DFT results

* H-covered Si(001)-2×1, strained by +1.5% in its plane, reaction C (second layer) + Si (top layer) → C (top layer) + Si (second layer) (direct exchange between the top two layers; the two bonded atoms swap places directly, with no adatom or vacancy to help), slab model with a 2.44 nm² lateral cell: HSE06-D3(BJ)//r2SCAN+rVV10 (remark: not checked against measurements) reaction energy -0.61 eV
* wurtzite aluminium nitride (P6₃mc), C_N, charge -1, atom: Al with 1 C at 1.89 Å and 3 N at 1.91 to 1.92 Å, 1.9 Å from the defect: r2SCAN ΔSCF (remark: such values missed their lab check, which had only other elements) Al 2p BE shift vs. pristine crystal -1.31 eV, initial-state contribution to the Al 2p core-level shift relative to the perfect crystal -1.17 eV, final-state term of the Al 2p CLS (referenced to the defect-free bulk) -0.14 eV
* SnI₄ on unpassivated, bare Cu(111), coverage 1.14 per nm², reacted: split into SnI2 (on Cu) and 2 × I (on Cu), 2 I-Sn bonds opened: vdW-DF2 (remark: the same calculation in r2SCAN+rVV10 missed its lab check) reaction energy for chemisorption from the gas, with reaction at the surface (negative = exothermic) -3.13 eV
* zinc blende indium monophosphide (F4̄3m), Taᵢ: DFT-HSE06 (remark: a lower state may be missing; a charge may not be stable; this method missed its lab check on levels) zero-phonon energy for electron capture at a centre of charge +3 0.78 eV
* rhombohedral Zr₂Al₄C₅ (R3̄m), relaxed using the r2SCAN functional: PBEsol + Boltzmann transport with a constant mean free path (remark: the same calculation in r2SCAN missed its lab check; so anisotropic that a polycrystal's value can lie far from the mean) ordinary RH (B ∥ a, B → 0, 295 K) 11.9 ×10⁻¹⁰ m³/C, ordinary Hall resistivity per unit field ρH/B at 295 K for weak B along c (negative for electron-like conduction) -0.555 ×10⁻¹⁰ m³/C, ordinary RH at 295 K (low-field limit, directional average, negative if electron-like) 7.72 ×10⁻¹⁰ m³/C
* a-In₂O₃, In atom (bonded to 5 O; to 7 O without the defect; 2.38 Å from the defect) at interstitial H (charge -1; as a hydroxyl; nearest metals In at 2.4 Å, In at 2.5 Å, In at 2.6 Å, In at 2.8 Å and In at 3.1 Å): DFT-r2SCAN (remark: not checked against measurements; a learned potential made the glass; the structure isn't a minimum in HSE06; metals trap two of the electrons, and in HSE06 such forms are almost never as stable as charge +1; includes a lasting rearrangement of the glass; without the cell's charged background, about 0.2 eV higher per unit of positive charge; with the core hole its sign may differ) initial-state contribution to the In 1s binding energy shift from the average over In atoms in the defect-free film 0.29 eV, initial-state In 1s core-level binding energy shift relative to the same atom in the defect-free structure 0.10 eV
* an isolated pair of neutral B and Ag atoms, lowest electronic state found, relative to the separate atoms: scalar-relativistic ωB97M-V (remark: not checked against measurements) interaction energy at a separation of 0.4 Å 923.1 eV, interaction energy at a separation of 0.45 Å 673.3 eV, interaction energy at a separation of 0.5 Å 504.7 eV, interaction energy at a separation of 0.6 Å 296.1 eV, interaction energy at a separation of 0.7 Å 170.7 eV, interaction energy at a separation of 0.8 Å 98.24 eV
* gaseous Rh(allyl), name: (allyl)rhodium: ωB97M-V//ωB97X-D3(BJ) (remark: not checked against measurements; more diffuse functions might bind the anion more) adiabatic electron affinity (AEA) 0.10 eV, vertical detachment energy of the anion 0.08 eV
* C dangling bond (backed by three C) near the interface of SiO2 on diamond(111), 0.8 Å into the diamond from interface 2, total charge 0, reaction: C• + H2 → C-H + H: HISS (remark: one path at one site in one model; not checked against measurements) forward activation energy 0.18 eV, reverse reaction barrier 0.41 eV, reaction energy, ΔE -0.23 eV
* a-InGaZnO₄ cooled at a rate of 3 × 10¹² K/s, Ga atom (neighbours O at 1.83, 1.84, 1.86 and 1.88 Å; nearest metal Zn at 2.99 Å; 3.95 Å from the defect) at an O vacancy (charge +1; the missing O was bonded to 2 Ga and 1 Zn; nearest metals Ga at 1.6 Å, Zn at 1.7 Å, Ga at 2.1 Å, Zn at 3.6 Å and Zn at 3.6 Å): DFT-r2SCAN (remark: a learned potential made the glass; this form is never the stable one in HSE06) s-projected atomic spin population (PAW sphere) 0.002 electrons, atomic p spin population (PAW sphere) 0.003 electrons, on-site d spin population (PAW sphere) 0.001 electrons
* the aqueous conversion of [Zn(H3SiO4)2(H2O)3] (trigonal bipyramidal, singlet, ligand bound by 2 O, protonated at O ×6) to [Zn(H3SiO4)2(H2O)2] (tetrahedral, singlet, ligand bound by 2 O, protonated at O ×6), balanced by liquid water; ligand, in any protonation state: silicate: ωB97M-V/SMD//B3LYP-D4 with no outer waters (remark: not checked against measurements) standard ΔG at 25 °C 1.1 kJ/mol
* an O vacancy in amorphous In-Ga-Zn oxide (In:Ga:Zn = 1:2:1), mean over sites: DD-PBE0 (remark: a learned potential made the glass; not checked against measurements) minimum single-hop barrier for vacancy migration, q = +2 0.60 eV